Calculated properties

AgAuCuSn (#156), (11-20) surface, 8.4 Å film | GGA-PBEsol | mean distance to the nearest neighbour: 2.567 Å | distance between the film's outermost nuclei: 6.371 Å | shortest distance between two atoms: 2.522 Å
AgAl3, film with its surfaces parallel to the (11-20) planes, about 10 Å thick, with Zn for the outermost Ag | GGA-PBEsol | mean distance to the nearest neighbour: 2.719 Å | height between the outermost atoms: 8.462 Å | distance from a replaced site to the nearest atom of the rest of the film: 2.663 Å
rock-salt LuS, (001) surface, 10.6 Å film | GGA-PBEsol | mean distance to the nearest neighbour: 2.622 Å | distance between the film's outermost nuclei: 8.401 Å | shortest distance between two atoms: 2.571 Å
Zn3SiGe2Cl18, free-standing 2D crystal | GGA-PBE | mean distance to the nearest neighbour: 2.325 Å | height between the outermost atoms: 2.741 Å | lattice constant a: 10.68 Å | mean distance from Ge to its 6 nearest neighbours: 2.336 Å | mean distance from Si to its 6 nearest neighbours: 2.240 Å
Au8PbGe3 (#115) | r²SCAN (remark: doubtful: the k-mesh, or the interpolation on it, may be too coarse) | mean distance to the nearest neighbour: 2.791 Å | lattice constant a: 5.497 Å | lattice constant c: 8.140 Å
ordered Ta0.5Nb0.5N (#25), (010) surface, 4.4 Å film | r²SCAN | mean distance to the nearest neighbour: 2.110 Å | distance between the film's outermost nuclei: 2.806 Å | shortest distance between two atoms: 2.055 Å
ordered W0.5Mo0.5O3 (#6), free-standing 2D crystal, 1 layer | rVV10 | mean distance to the nearest neighbour: 1.791 Å | height between the outermost atoms: 6.443 Å | lattice constant a: 3.732 Å | lattice constant b: 3.856 Å
TiNbGe4 (F222), (110) surface, 8.6 Å film | r²SCAN | mean distance to the nearest neighbour: 2.589 Å | distance between the film's outermost nuclei: 7.801 Å | shortest distance between two atoms: 2.539 Å